r2SCAN+rVV10 run on C₁₃H₁₁ClN₂O₂ (space group No. 4) finished: mean Bader basin volume V_Bader of C = 9.5 Å3, mean Bader basin volume V_Bader of H = 6.6 Å3, mean Bader basin volume V_Bader of O = 17.4 Å3, mean Bader basin volume V_Bader of N = 11.0 Å3, mean Bader basin volume V_Bader of Cl = 30.8 Å3
r2SCAN run on Li₂Th(AsO₄)₂ (space group No. 14) finished: mean Bader basin volume V_Bader of Li = 3.3 Å3, mean Bader basin volume V_Bader of Th = 17.0 Å3, mean Bader basin volume V_Bader of As = 7.8 Å3, mean Bader basin volume V_Bader of O = 16.1 Å3
r2SCAN run on afwillite (Ca₃Si₂O₆(OH)₂·2H₂O) finished: mean Bader basin volume V_Bader of Ca = 12.0 Å3, mean Bader basin volume V_Bader of H = 1.5 Å3, mean Bader basin volume V_Bader of Si = 2.8 Å3, mean Bader basin volume V_Bader of O = 16.3 Å3
r2SCAN run on wurtzite aluminium arsenide finished: mean Bader basin volume V_Bader of Al = 7.4 Å3, mean Bader basin volume V_Bader of As = 38.4 Å3
r2SCAN run on Ba₄PtRe₂O₁₂ (space group No. 12) finished: mean Bader basin volume V_Bader of Ba = 22.2 Å3, mean Bader basin volume V_Bader of Pt = 18.5 Å3, mean Bader basin volume V_Bader of Re = 8.7 Å3, mean Bader basin volume V_Bader of O = 12.9 Å3
r2SCAN run on Ti3IrS6 (space group R-3) finished: mean Bader basin volume V_Bader of Ti = 9.0 Å3, mean Bader basin volume V_Bader of Ir = 15.6 Å3, mean Bader basin volume V_Bader of S = 21.4 Å3
r2SCAN run on VFe₂Ni (space group No. 123) finished: mean Bader basin volume V_Bader of V = 9.8 Å3, mean Bader basin volume V_Bader of Fe = 12.0 Å3, mean Bader basin volume V_Bader of Ni = 12.8 Å3
r2SCAN run on La₁₀S₁₉ (space group No. 86) finished: mean Bader basin volume V_Bader of La = 20.3 Å3, mean Bader basin volume V_Bader of S = 25.5 Å3
r2SCAN run on K₆AmO₆ (space group No. 148) finished: mean Bader basin volume V_Bader of K = 19.9 Å3, mean Bader basin volume V_Bader of Am = 14.2 Å3, mean Bader basin volume V_Bader of O = 17.3 Å3
r2SCAN run on Sc₈IrAg₂ (space group No. 12) finished: mean Bader basin volume V_Bader of Sc = 14.4 Å3, mean Bader basin volume V_Bader of Ir = 43.9 Å3, mean Bader basin volume V_Bader of Ag = 38.8 Å3
r2SCAN run on La₂MnRh₄Sb₃ (space group No. 115) finished: mean Bader basin volume V_Bader of La = 22.1 Å3, mean Bader basin volume V_Bader of Mn = 13.8 Å3, mean Bader basin volume V_Bader of Rh = 21.4 Å3, mean Bader basin volume V_Bader of Sb = 22.2 Å3
r2SCAN run on PdZnInGa (space group I4mm) finished: mean Bader basin volume V_Bader of Pd = 18.1 Å3, mean Bader basin volume V_Bader of Zn = 13.9 Å3, mean Bader basin volume V_Bader of In = 23.6 Å3, mean Bader basin volume V_Bader of Ga = 16.7 Å3
r2SCAN run on Ba₃Rh₄Ge₁₆ (space group No. 139) finished: mean Bader basin volume V_Bader of Ba = 25.6 Å3, mean Bader basin volume V_Bader of Rh = 19.9 Å3, mean Bader basin volume V_Bader of Ge = 20.1 Å3
r2SCAN run on MgPd15Cu4 (space group P4/mmm) finished: mean Bader basin volume V_Bader of Mg = 5.3 Å3, mean Bader basin volume V_Bader of Pd = 15.8 Å3, mean Bader basin volume V_Bader of Cu = 11.2 Å3
r2SCAN run on Mg₃Pt₂Ag (space group No. 65) finished: mean Bader basin volume V_Bader of Mg = 5.4 Å3, mean Bader basin volume V_Bader of Pt = 28.9 Å3, mean Bader basin volume V_Bader of Ag = 23.6 Å3
r2SCAN run on AgVSe2 (space group Pbcm) finished: mean Bader basin volume V_Bader of Ag = 24.7 Å3, mean Bader basin volume V_Bader of V = 10.6 Å3, mean Bader basin volume V_Bader of Se = 24.7 Å3